Computed values

CuGdOSe in P4/nmm, no. 129, (100) surface plane, 3.9 Å film | LDA+U+SOC | electron affinity: 3.5 eV